Simulation summary

* Fe3PtPd [P4mm]: GGA-PBE volume per atom 14 Å3/atom
* rhombohedral MgFeO2 [#166]: PET-OMat-S (machine-learned potential) volume per atom 10 Å3/atom
* orthorhombic HfZr2CN2 [#44]: SevenNet-0 (machine-learned potential) volume per atom 12 Å3/atom
* NbMo2 [P-3m1]: GGA-PBEsol volume per atom 16 Å3/atom